| Crystal | Symmetry | Functional | Result |
|---|---|---|---|
| VNi4Pt4 | I4/mmm | r2SCAN meta-GGA | magnitude of the Ni quadrupole coupling constant 2.53 MHz; highest nuclear quadrupole resonance frequency of nickel 1.40 MHz |
| Sc5Si3 | I4/mcm | r2SCAN meta-GGA | bulk modulus K 89 GPa |